vdW-DF-cx predicts that FeGeO₃ (space group Cmcm, #63) has a calculated E_gap of 0.00 eV.
WC predicts that SrZrNi₂Sb₂ (space group R3m, #160) has an electronic density of states near the Fermi level (within about 0.2 eV) of 0.229 states/eV per atom.
DFT-r2SCAN gives Hf₄O₅ (space group I4/m, #87) an average volume per atom of 11.8 A^3/atom.
WC gives Pd₂MnGa (space group Fm3̄m, #225) (on the lattice of Co2MnGa) an electronic density of states near the Fermi level (within about 0.2 eV) of 0.497 states/eV per atom, an average Fermi velocity of 5.204 10⁵ m/s, a DOS spin polarization near EF of -29.57 % and a maximum spin magnetic moment on a single atom of 3.264 μB.
MACE-MPA-0 (machine-learned potential) gives CrNi₂Sn (space group Pm3̄m, #221) (remark: not the ground state) a Voigt–Reuss–Hill shear modulus of 33.84 GPa, an aggregate Young's modulus Y (VRH) of 93.39 GPa, a C11 of 158.2 GPa, a C12 of 114.9 GPa, a C44 of 45.67 GPa and a ν (Hill average) of 0.380.
DFT-HSE06 predicts that ZrVCu₂Sn₄ (space group P4mm, #99) (on the lattice of ZrVCu2Ge4) has an electronic density of states near the Fermi level (within about 0.2 eV) of 0.140 states/eV per atom.
r2SCAN+D3(BJ)-ATM predicts that perovskite ScVO₃ (+1% uniaxial strain along [010]) has a maximum spin magnetic moment on a single atom of 1.595 μB.
DFT-HSE06 predicts that Bi₂O₃ (space group P31c, #159) (-1.2% biaxial strain in the (0001) plane) has a calculated lowest direct bandgap of 2.433 eV. In experiments on unstrained Bi2O3 (β, tetragonal, P-421c), the band gap is 2.58 eV.
BEEF-vdW gives MnFe₃Co₃Pt (space group Pmm2, #25) a net magnetization of 2.09 μB per atom.
rVV10 gives C₆Al₂Cl₁₀N₂S₄ (space group P1̄, #2) (at 2 GPa) a harmonic average of the effective mass of holes over crystal directions of 2.853 m₀.
SCAN gives SrAuS2 (space group C2/m) (remark: doubtful: it includes the strain energy of another functional's geometry) a formation energy of -1.30 eV per atom.
DFT (LDA) gives MoCo₂B₄ (space group Immm, #71) an electronic density of states near the Fermi level (within about 0.2 eV) of 0.256 states/eV per atom.